Relaxed structures from a DFT study of SiH3SiHSiH3 adsorbed on Si-terminated TaSi2(10-12) precovered with 7.9 CH3O per nm²

They can include metastable forms and reference structures, such as a clean host or a free molecule. Learned potentials proposed many of the starting structures, and made any amorphous part.

A slab (C12H43O12Si63Ta27), relaxed in rev-vdW-DF2 with the first 45 atoms held:
157
Lattice="14.3049 0 0 -4.6427 10.6756 0 0 0 25" pbc="T T F"
Si 10.787 1.638 6
Si 6.519 2.264 6.038
Si -0.298 5.197 6
Si 9.74 5.822 6.038
Si 2.923 8.755 6
Si -1.344 9.381 6.038
Si 13.721 0.529 6.488
Si 2.636 4.087 6.488
Si 5.857 7.646 6.488
Ta 8.317 0.564 6.88
Si 4.068 1.101 6.86
Ta 11.538 4.123 6.88
Si 7.289 4.66 6.86
Ta 0.454 7.681 6.88
Si 10.509 8.218 6.86
Ta 0.257 3.004 7.31
Ta 3.478 6.563 7.31
Ta 6.698 10.121 7.31
Ta 1.67 0.107 7.74
Ta 4.891 3.665 7.74
Ta 8.112 7.224 7.74
Si 9.069 3.049 7.759
Si -2.015 6.607 7.759
Si 1.205 10.166 7.759
Si 12.182 1.921 8.132
Si 1.098 5.48 8.132
Si 4.319 9.038 8.132
Si 6.761 2.045 8.581
Si 2.493 2.671 8.62
Si 9.981 5.604 8.581
Si 5.714 6.229 8.62
Si -1.103 9.162 8.581
Si 8.935 9.788 8.62
Si 9.695 0.936 9.069
Si -1.389 4.494 9.069
Si 1.831 8.053 9.069
Si 0.042 1.508 9.442
Si 3.263 5.067 9.442
Si 6.483 8.625 9.442
Ta 4.291 0.971 9.461
Ta 7.512 4.53 9.461
Ta 10.733 8.088 9.461
Ta 10.536 3.411 9.891
Ta -0.548 6.97 9.891
Ta 2.672 10.528 9.891
Ta 11.953 0.513 10.246
Si 5.048 3.456 10.312
Ta 0.87 4.072 10.269
Si 8.245 7.038 10.314
Ta 4.105 7.642 10.306
Si -2.803 10.557 10.318
Si 8.178 2.296 10.687
Si 11.398 5.875 10.694
Si 0.295 9.423 10.726
Si 12.77 3.052 11.22
Si 9.14 9.594 11.198
Si 2.718 2.486 11.295
Si 5.912 6.033 11.348
Si 1.655 6.618 11.262
Si 4.908 10.156 11.259
Si 8.914 4.891 11.711
Si -2.2 8.479 11.696
Si 5.601 1.385 11.776
Ta 0.291 1.399 11.983
Ta 3.492 4.976 11.963
Ta 6.766 8.534 12.038
Si 10.364 1.905 12.074
Si -0.766 5.478 12.11
Si 2.511 9.009 12.147
Ta 9.782 7.357 12.325
Ta 6.555 3.761 12.376
Ta 3.24 0.206 12.5
Si 12.044 0.374 12.811
Ta 7.92 0.829 12.846
Ta 11.158 4.398 12.828
Si 0.918 3.9 12.853
Si 4.177 7.422 12.905
Ta 0.011 7.973 12.913
Si 7.53 6.294 13.24
Si -3.796 9.784 13.189
Si 4.221 3.063 13.497
Si 8.832 3.14 13.477
Si 0.952 10.29 13.481
Si -2.4 6.752 13.719
Si 13.33 1.975 14.076
Si 2.196 5.47 14.08
O 12.569 3.509 14.435
O 5.7 3.577 14.38
O 1.181 6.848 14.501
H -0.974 8.113 14.538
O 4.514 10.444 14.502
O 9.782 4.042 14.633
O 6.613 8.669 14.606
Si 4.953 8.781 14.57
O 6.47 0.499 14.697
Si 2.924 1.672 14.834
Si -1.41 9.745 14.77
O 7.203 5.946 14.858
H 1.598 2.345 14.993
H 10.655 1.058 15.143
H -0.821 5.247 15.13
H 8.56 8.833 15.236
H 7.626 10.346 15.304
O -2.783 6.659 15.379
C 9.736 0.598 15.535
C -1.028 4.233 15.486
C 7.579 9.267 15.477
H 7.222 2.851 15.566
O 2.486 4.935 15.632
H 9.082 6.525 15.613
H -2.624 9.352 15.573
O 13.3 1.526 15.693
C 6.223 3.305 15.672
H -0.072 3.744 15.716
H 9.011 1.371 15.796
H 4.471 5.583 15.815
H 0.54 0.131 15.929
C 8.074 6.226 15.946
C 1.263 7.315 15.876
H -0.446 9.901 15.921
C 6.73 0.066 16.05
C 10.101 3.764 16.003
H 0.656 8.22 15.957
H 10.875 2.989 16.078
H 2.304 7.558 16.121
O 4.39 8.38 16.083
H 2.759 9.879 16.071
H 5.559 2.608 16.198
H 6.306 4.246 16.231
H 9.963 0.002 16.433
H -1.645 4.255 16.392
H 10.468 4.698 16.446
C 3.644 5.166 16.415
C -0.12 0.793 16.513
H 9.195 3.438 16.535
H 7.321 9.063 16.526
H 1.139 10.487 16.533
H 7.181 0.904 16.597
H 8.16 5.325 16.57
H 0.887 6.538 16.556
H 7.652 7.021 16.577
C -2.295 7.058 16.641
H -1.334 7.592 16.581
H 3.967 4.215 16.862
H 0.495 1.489 17.107
H -3.026 7.727 17.126
H 13.597 0.174 17.212
Si 3.285 1.394 17.173
H 3.4 5.862 17.235
H -2.154 6.169 17.283
H 5.679 7.222 17.251
C 4.989 8.077 17.33
H 2.601 0.179 17.726
H 4.683 1.349 17.709
H 5.536 8.943 17.742
H 2.633 2.57 17.846
H 4.189 7.816 18.04

A slab (C12H43O12Si63Ta27), relaxed in rev-vdW-DF2 with the first 45 atoms held:
157
Lattice="14.3049 0 0 -4.6427 10.6756 0 0 0 25" pbc="T T F"
Si 10.787 1.638 6
Si 6.519 2.264 6.038
Si -0.298 5.197 6
Si 9.74 5.822 6.038
Si 2.923 8.755 6
Si -1.344 9.381 6.038
Si 13.721 0.529 6.488
Si 2.636 4.087 6.488
Si 5.857 7.646 6.488
Ta 8.317 0.564 6.88
Si 4.068 1.101 6.86
Ta 11.538 4.123 6.88
Si 7.289 4.66 6.86
Ta 0.454 7.681 6.88
Si 10.509 8.218 6.86
Ta 0.257 3.004 7.31
Ta 3.478 6.563 7.31
Ta 6.698 10.121 7.31
Ta 1.67 0.107 7.74
Ta 4.891 3.665 7.74
Ta 8.112 7.224 7.74
Si 9.069 3.049 7.759
Si -2.015 6.607 7.759
Si 1.205 10.166 7.759
Si 12.182 1.921 8.132
Si 1.098 5.48 8.132
Si 4.319 9.038 8.132
Si 6.761 2.045 8.581
Si 2.493 2.671 8.62
Si 9.981 5.604 8.581
Si 5.714 6.229 8.62
Si -1.103 9.162 8.581
Si 8.935 9.788 8.62
Si 9.695 0.936 9.069
Si -1.389 4.494 9.069
Si 1.831 8.053 9.069
Si 0.042 1.508 9.442
Si 3.263 5.067 9.442
Si 6.483 8.625 9.442
Ta 4.291 0.971 9.461
Ta 7.512 4.53 9.461
Ta 10.733 8.088 9.461
Ta 10.536 3.411 9.891
Ta -0.548 6.97 9.891
Ta 2.672 10.528 9.891
Ta 11.96 0.494 10.275
Si 5.04 3.446 10.304
Ta 0.877 4.061 10.313
Si 8.268 7.032 10.339
Ta 4.088 7.652 10.28
Si -2.813 10.537 10.325
Si 8.151 2.329 10.663
Si 11.391 5.881 10.714
Si 0.311 9.436 10.717
Si 12.781 3.101 11.216
Si 5.931 6.017 11.195
Si 9.145 9.536 11.195
Si 4.904 10.209 11.242
Si 2.726 2.444 11.271
Si 1.673 6.628 11.252
Si 5.616 1.401 11.725
Si 8.868 4.967 11.747
Si -2.181 8.443 11.688
Ta 0.278 1.378 11.979
Ta 3.454 4.931 11.951
Ta 6.671 8.501 12.022
Si 10.299 1.932 12.067
Si -0.765 5.51 12.146
Si 2.572 9.003 12.159
Ta 6.529 3.81 12.376
Ta 3.275 0.214 12.497
Ta 9.808 7.343 12.459
Si 12.191 0.756 12.813
Ta 7.913 0.906 12.827
Ta 11.157 4.414 12.846
Si 4.222 7.21 12.797
Si 0.887 3.961 12.926
Ta 0.063 7.999 12.886
Si -3.685 9.806 13.168
Si 4.229 2.894 13.277
Si 7.389 6.407 13.336
Si 0.976 10.329 13.445
Si 8.818 3.225 13.475
Si -2.281 6.746 13.741
O 7.209 9.955 13.705
Si 4.732 9.168 13.853
Si 2.281 5.455 14.123
Si -0.654 2.194 14.152
O 6.597 5.122 14.223
O 9.225 0.134 14.375
O 8.696 6.904 14.408
O 12.483 3.443 14.502
O 1.315 6.882 14.512
O 6.506 0.542 14.643
H -0.776 8.2 14.558
O 9.68 4.089 14.73
Si -1.291 9.789 14.794
Si 3.115 1.707 14.883
H 8.826 9.466 14.9
C 7.76 9.714 15.008
H 10.689 1.393 15.097
H 1.8 2.403 15.066
H 2.433 8.518 15.137
H -0.649 4.931 15.376
H 4.714 6.674 15.366
O -2.552 6.862 15.421
C 9.829 0.814 15.473
O 4.877 8.751 15.504
H 7.209 8.884 15.454
H 6.763 3.607 15.61
C -1.486 4.265 15.645
C 6.377 4.636 15.553
C 1.787 7.747 15.571
H 7.646 10.613 15.62
O 2.727 4.997 15.673
H -2.454 9.399 15.665
H 0.818 0.15 15.832
O -0.556 1.727 15.752
H 5.294 4.614 15.75
C 8.96 7.055 15.801
H 9.083 1.487 15.897
H 11.946 4.865 15.87
H -0.248 9.936 15.868
C 6.814 0.325 16.028
H 9.592 7.94 15.952
C 9.797 3.79 16.126
C 5.039 7.47 16.055
H 0.924 8.221 16.051
H 3.016 10.308 16.145
H 10.143 0.089 16.233
H 9.502 6.192 16.18
H 10.561 3.025 16.311
H 6.891 5.266 16.292
H 2.363 7.178 16.308
H 6.096 7.296 16.317
H 8.017 7.174 16.355
H -0.86 7.544 16.45
C 0.237 0.819 16.485
H 7.064 1.3 16.47
H 8.826 3.456 16.521
H -1.209 3.628 16.493
H 1.292 10.594 16.54
C -1.865 7.123 16.617
H 1.337 3.83 16.69
H 10.096 4.695 16.668
C 1.804 4.825 16.749
H 1.006 5.585 16.741
H 4.447 7.393 16.983
H 13.881 0.202 17.12
H 0.928 1.371 17.142
Si 3.917 1.818 17.11
H -1.748 6.197 17.211
H -2.437 7.848 17.222
H 5.204 2.565 17.296
H 2.361 4.903 17.695
H 4.09 0.504 17.811
H 2.904 2.56 17.924

A slab (C12H43O12Si63Ta27), relaxed in rev-vdW-DF2 with the first 45 atoms held:
157
Lattice="14.3049 0 0 -4.6427 10.6756 0 0 0 25" pbc="T T F"
Si 10.787 1.638 6
Si 6.519 2.264 6.038
Si -0.298 5.197 6
Si 9.74 5.822 6.038
Si 2.923 8.755 6
Si -1.344 9.381 6.038
Si 13.721 0.529 6.488
Si 2.636 4.087 6.488
Si 5.857 7.646 6.488
Ta 8.317 0.564 6.88
Si 4.068 1.101 6.86
Ta 11.538 4.123 6.88
Si 7.289 4.66 6.86
Ta 0.454 7.681 6.88
Si 10.509 8.218 6.86
Ta 0.257 3.004 7.31
Ta 3.478 6.563 7.31
Ta 6.698 10.121 7.31
Ta 1.67 0.107 7.74
Ta 4.891 3.665 7.74
Ta 8.112 7.224 7.74
Si 9.069 3.049 7.759
Si -2.015 6.607 7.759
Si 1.205 10.166 7.759
Si 12.182 1.921 8.132
Si 1.098 5.48 8.132
Si 4.319 9.038 8.132
Si 6.761 2.045 8.581
Si 2.493 2.671 8.62
Si 9.981 5.604 8.581
Si 5.714 6.229 8.62
Si -1.103 9.162 8.581
Si 8.935 9.788 8.62
Si 9.695 0.936 9.069
Si -1.389 4.494 9.069
Si 1.831 8.053 9.069
Si 0.042 1.508 9.442
Si 3.263 5.067 9.442
Si 6.483 8.625 9.442
Ta 4.291 0.971 9.461
Ta 7.512 4.53 9.461
Ta 10.733 8.088 9.461
Ta 10.536 3.411 9.891
Ta -0.548 6.97 9.891
Ta 2.672 10.528 9.891
Ta 11.942 0.521 10.274
Si 5.048 3.444 10.284
Ta 0.88 4.071 10.293
Si 8.27 7.003 10.298
Ta 4.09 7.643 10.297
Si -2.806 10.586 10.344
Si 8.194 2.306 10.688
Si 11.394 5.869 10.697
Si 0.295 9.416 10.72
Si 4.931 10.185 11.12
Si 12.745 3.071 11.247
Si 2.721 2.465 11.285
Si 5.923 6.045 11.257
Si 1.676 6.624 11.262
Si 9.124 9.608 11.28
Si 5.654 1.385 11.713
Si -2.195 8.468 11.742
Si 8.869 4.869 11.813
Ta 0.257 1.441 11.977
Ta 3.536 4.987 11.953
Ta 6.738 8.554 11.969
Si 10.376 1.924 12.107
Si -0.756 5.495 12.125
Si 2.553 8.938 12.133
Ta 9.771 7.33 12.293
Ta 6.505 3.802 12.369
Ta 3.292 0.207 12.513
Ta 7.972 0.801 12.747
Si 12.047 0.294 12.93
Si 0.94 3.928 12.889
Ta 11.162 4.409 12.857
Si 4.364 7.448 12.929
Ta 0.046 7.981 12.926
Si 4.221 2.887 13.241
Si 7.436 6.419 13.23
Si -3.753 9.958 13.272
Si 1.045 10.301 13.387
Si 8.733 3.041 13.699
Si -2.387 6.799 13.704
Si 5.066 9.72 13.748
Si 2.26 5.505 14.068
Si -0.696 2.112 14.275
O 7.223 3.571 14.448
O 12.644 3.573 14.454
O 1.254 6.862 14.529
O 6.606 0.515 14.577
H -0.804 8.165 14.592
O 12.262 0.995 14.667
O 9.894 3.873 14.681
Si -1.123 9.809 14.835
Si 3.193 1.696 14.885
O 7.416 6.048 14.862
O -4.275 9.924 14.865
H 9.259 7.998 15.05
H 1.871 2.333 15.056
H -0.588 5.183 15.238
O -2.831 7.063 15.333
O 5.625 9.386 15.331
H 10.32 1.291 15.375
H 4.778 5.276 15.368
H 8.123 9.336 15.393
C -1.366 4.464 15.549
C 9.169 9.005 15.49
H 5.696 2.763 15.568
O 2.719 5.027 15.597
H 2.854 9.591 15.559
C 6.677 3.227 15.715
C 11.348 1.273 15.761
O -0.03 2.173 15.791
H 12.022 4.99 15.787
H 6.865 7.819 15.789
H -2.216 9.523 15.799
H -0.002 10.009 15.829
C 2.502 10.61 15.766
H 9.994 5.514 15.937
C 1.385 7.312 15.901
C 9.691 4.461 15.981
C 7.172 6.8 16.032
H 0.809 8.234 16.015
H 7.997 0.555 16.069
H 2.441 7.522 16.124
H 11.612 2.252 16.175
H 7.34 2.522 16.239
C 4.002 5.248 16.152
H 6.569 4.137 16.323
H 8.638 4.407 16.261
H -1.005 3.906 16.42
H 11.468 0.493 16.52
H 6.372 6.317 16.618
H 1.024 6.536 16.589
C -2.261 7.234 16.611
H -1.183 7.452 16.573
H 9.435 8.937 16.561
C 5.135 9.264 16.643
H 1.744 10.594 16.562
H 1.065 0.669 16.712
H 10.299 3.913 16.718
H 4.026 6.205 16.707
H 8.083 6.817 16.656
H 4.317 8.525 16.714
C 0.173 1.294 16.87
H 4.222 4.436 16.86
H 13.62 0.62 17.022
H -2.759 8.07 17.128
H 4.779 10.224 17.053
Si 3.797 1.521 17.163
H -2.408 6.32 17.216
H 5.955 8.913 17.293
H 5.253 1.577 17.511
H 3.255 0.284 17.811
H 0.313 1.903 17.78
H 3.152 2.682 17.864

A slab (C12H43O12Si63Ta27), relaxed in rev-vdW-DF2 with the first 45 atoms held:
157
Lattice="14.3049 0 0 -4.6427 10.6756 0 0 0 25" pbc="T T F"
Si 10.787 1.638 6
Si 6.519 2.264 6.038
Si -0.298 5.197 6
Si 9.74 5.822 6.038
Si 2.923 8.755 6
Si -1.344 9.381 6.038
Si 13.721 0.529 6.488
Si 2.636 4.087 6.488
Si 5.857 7.646 6.488
Ta 8.317 0.564 6.88
Si 4.068 1.101 6.86
Ta 11.538 4.123 6.88
Si 7.289 4.66 6.86
Ta 0.454 7.681 6.88
Si 10.509 8.218 6.86
Ta 0.257 3.004 7.31
Ta 3.478 6.563 7.31
Ta 6.698 10.121 7.31
Ta 1.67 0.107 7.74
Ta 4.891 3.665 7.74
Ta 8.112 7.224 7.74
Si 9.069 3.049 7.759
Si -2.015 6.607 7.759
Si 1.205 10.166 7.759
Si 12.182 1.921 8.132
Si 1.098 5.48 8.132
Si 4.319 9.038 8.132
Si 6.761 2.045 8.581
Si 2.493 2.671 8.62
Si 9.981 5.604 8.581
Si 5.714 6.229 8.62
Si -1.103 9.162 8.581
Si 8.935 9.788 8.62
Si 9.695 0.936 9.069
Si -1.389 4.494 9.069
Si 1.831 8.053 9.069
Si 0.042 1.508 9.442
Si 3.263 5.067 9.442
Si 6.483 8.625 9.442
Ta 4.291 0.971 9.461
Ta 7.512 4.53 9.461
Ta 10.733 8.088 9.461
Ta 10.536 3.411 9.891
Ta -0.548 6.97 9.891
Ta 2.672 10.528 9.891
Ta 11.943 0.517 10.271
Si 5.053 3.465 10.297
Ta 0.884 4.089 10.318
Ta 4.097 7.665 10.292
Si -2.795 10.565 10.326
Si 8.25 7.016 10.356
Si 8.133 2.291 10.673
Si 11.384 5.887 10.693
Si 0.28 9.439 10.723
Si 12.788 3.123 11.148
Si 2.727 2.446 11.234
Si 9.144 9.569 11.177
Si 4.907 10.236 11.17
Si 5.947 6.058 11.28
Si 1.689 6.623 11.289
Si 5.649 1.365 11.739
Si -2.185 8.46 11.74
Si 8.846 4.946 11.822
Ta 3.521 4.938 11.944
Ta 0.302 1.482 11.962
Ta 6.685 8.598 11.996
Si 10.262 1.931 12.085
Si 2.457 8.961 12.111
Si -0.741 5.487 12.15
Ta 6.525 3.8 12.388
Ta 9.803 7.37 12.393
Ta 3.335 0.207 12.502
Si 12.304 0.802 12.763
Ta 7.944 0.852 12.832
Ta 11.155 4.394 12.792
Si 4.272 7.205 12.878
Ta 0.056 8.021 12.919
Si 0.991 3.969 12.957
Si -3.68 9.956 13.093
Si 4.165 2.803 13.199
Si 7.454 6.546 13.332
Si 1.101 10.424 13.595
Si -2.247 6.645 13.716
O 7.281 10.075 13.684
Si 4.335 9.292 13.78
Si -1.174 2.895 13.865
Si 8.585 3.154 13.882
O 10.004 8.806 14.209
O 7.129 3.882 14.587
O 9.843 4.071 14.613
H -0.84 8.145 14.571
O 1.252 6.912 14.684
O 8.645 1.707 14.849
Si 1.546 5.227 14.833
Si -1.143 9.779 14.835
Si 3.053 1.651 14.857
O 7.094 6.625 14.993
H 10.638 0.2 15.11
C 6.91 10.267 15.061
H 1.658 2.115 15.172
O -0.842 2.08 15.33
H 6.218 2.204 15.425
O 3.073 4.97 15.408
O -2.633 6.592 15.365
H 5.297 3.726 15.509
H 5.025 5.648 15.482
O 4.112 9.272 15.459
H 6.743 9.278 15.493
H 12.366 0.112 15.576
C 6.297 3.29 15.59
H 3.798 6.904 15.56
C 9.632 8.934 15.586
H 1.883 8.601 15.711
H 8.594 8.617 15.688
H -2.321 9.398 15.678
H 8.998 6.213 15.779
C 10.361 3.812 15.928
C 4.035 5.888 15.889
C 1.387 7.648 15.932
H -0.117 9.963 15.927
H 9.746 9.982 15.901
H 10.695 2.769 16
H 11.205 4.49 16.072
O 0.584 4.791 16.128
C 7.938 6.253 16.077
C 8.461 1.344 16.227
H 10.276 8.286 16.192
H 7.606 0.659 16.31
H 0.401 7.83 16.369
H 5.444 7.987 16.445
H 7.643 5.276 16.484
H 9.367 0.841 16.591
H 6.702 3.498 16.594
H -1.051 6.12 16.634
C -1.96 6.735 16.607
C 4.724 8.798 16.639
C 13.207 2.361 16.688
H 9.586 4.016 16.684
H 1.991 7.08 16.651
H 8.292 2.236 16.841
H -1.707 7.79 16.809
H -1.315 3.424 16.867
H 7.822 7 16.882
H 4.071 5.849 16.995
Si 3.916 1.544 17.053
H 12.353 1.757 17.053
H 5.254 9.62 17.155
H 5.323 1.082 17.254
H -0.211 2.079 17.279
H 3.945 8.428 17.324
C 1.09 4.553 17.44
H -2.65 6.401 17.403
H 1.541 3.553 17.513
H 3.829 2.907 17.684
H 1.853 5.29 17.737
H 3.03 0.651 17.874
H 0.249 4.621 18.148

A slab (C12H36O12Si60Ta27), relaxed in rev-vdW-DF2 with the first 45 atoms held:
147
Lattice="14.3049 0 0 -4.6427 10.6756 0 0 0 25" pbc="T T F"
Si 10.787 1.638 6
Si 6.519 2.264 6.038
Si -0.298 5.197 6
Si 9.74 5.822 6.038
Si 2.923 8.755 6
Si -1.344 9.381 6.038
Si 13.721 0.529 6.488
Si 2.636 4.087 6.488
Si 5.857 7.646 6.488
Ta 8.317 0.564 6.88
Si 4.068 1.101 6.86
Ta 11.538 4.123 6.88
Si 7.289 4.66 6.86
Ta 0.454 7.681 6.88
Si 10.509 8.218 6.86
Ta 0.257 3.004 7.31
Ta 3.478 6.563 7.31
Ta 6.698 10.121 7.31
Ta 1.67 0.107 7.74
Ta 4.891 3.665 7.74
Ta 8.112 7.224 7.74
Si 9.069 3.049 7.759
Si -2.015 6.607 7.759
Si 1.205 10.166 7.759
Si 12.182 1.921 8.132
Si 1.098 5.48 8.132
Si 4.319 9.038 8.132
Si 6.761 2.045 8.581
Si 2.493 2.671 8.62
Si 9.981 5.604 8.581
Si 5.714 6.229 8.62
Si -1.103 9.162 8.581
Si 8.935 9.788 8.62
Si 9.695 0.936 9.069
Si -1.389 4.494 9.069
Si 1.831 8.053 9.069
Si 0.042 1.508 9.442
Si 3.263 5.067 9.442
Si 6.483 8.625 9.442
Ta 4.291 0.971 9.461
Ta 7.512 4.53 9.461
Ta 10.733 8.088 9.461
Ta 10.536 3.411 9.891
Ta -0.548 6.97 9.891
Ta 2.672 10.528 9.891
Ta 11.958 0.52 10.279
Si 5.056 3.441 10.299
Ta 0.858 4.075 10.284
Si 8.242 7.033 10.319
Ta 4.106 7.64 10.311
Si -2.82 10.55 10.287
Si 8.189 2.298 10.701
Si 11.39 5.873 10.695
Si 0.301 9.433 10.702
Si 2.692 2.472 11.162
Si 12.762 3.069 11.246
Si 9.15 9.613 11.228
Si 5.899 6.021 11.344
Si 1.658 6.622 11.255
Si 4.901 10.162 11.285
Si 5.656 1.351 11.703
Si 8.886 4.892 11.734
Si -2.193 8.508 11.7
Ta 0.324 1.412 11.96
Ta 3.48 4.944 11.953
Ta 6.76 8.544 12.041
Si 10.359 1.922 12.116
Si -0.739 5.479 12.123
Si 2.464 9.026 12.16
Ta 9.753 7.377 12.35
Ta 3.263 0.285 12.382
Ta 6.499 3.747 12.394
Si 12.085 0.403 12.876
Ta 7.906 0.821 12.867
Si 0.951 3.92 12.902
Ta 11.135 4.409 12.86
Si 4.176 7.435 12.897
Ta 0.034 7.977 12.868
Si 4.11 2.753 13.245
Si 7.481 6.302 13.239
Si -3.757 9.807 13.191
Si 8.768 3.154 13.512
Si -2.355 6.781 13.473
Si 0.833 10.332 13.516
Si -0.884 2.102 14.054
Si 2.279 5.573 14.06
O 5.488 3.328 14.289
O 12.444 3.479 14.504
O 1.281 6.946 14.47
Si 4.894 8.792 14.599
O 4.412 10.436 14.571
O 6.413 0.529 14.692
O 9.722 4.061 14.673
O -1.401 7.574 14.694
O 6.56 8.731 14.675
O 7.068 5.907 14.833
H 10.502 1.082 15.257
H -0.42 4.786 15.273
H 7.578 10.395 15.432
H 1.472 1.026 15.497
H 2.749 3.052 15.495
H 8.445 8.84 15.472
C 9.586 0.596 15.627
O -0.503 1.709 15.638
C -1.378 4.333 15.576
O 2.688 5.143 15.628
C 7.466 9.317 15.618
C 5.774 3.303 15.676
H -2.116 5.129 15.726
H 8.908 6.436 15.687
H -1.611 9.392 15.681
H 6.845 3.078 15.819
C 1.165 7.374 15.847
H -3.024 8.299 15.788
C -1.923 8.34 15.789
H 0.639 8.332 15.841
H 8.832 1.351 15.862
C 7.872 6.175 15.969
C 6.478 0.128 16.068
C 0.578 0.936 16.136
C 9.94 3.771 16.054
H 5.55 4.288 16.112
O 4.34 8.421 16.131
H 5.166 2.528 16.166
H 10.732 3.02 16.184
C 2.466 3.865 16.195
H 5.117 6.471 16.212
H 2.467 9.915 16.201
H -4.339 10.545 16.188
H 2.162 7.509 16.277
H 0.595 6.637 16.432
H 0.814 10.596 16.428
H 9.008 3.404 16.509
H -1.251 3.74 16.49
H 1.404 3.727 16.463
H 5.15 10.669 16.523
H 10.234 4.7 16.564
H 7.888 5.28 16.61
H 7.446 6.998 16.558
H 7.102 9.15 16.645
H 6.89 0.958 16.659
H -1.532 7.923 16.733
C 4.734 7.264 16.871
H 3.082 3.776 17.104
H 0.811 1.294 17.154
H 3.859 6.872 17.41
H 5.508 7.539 17.607
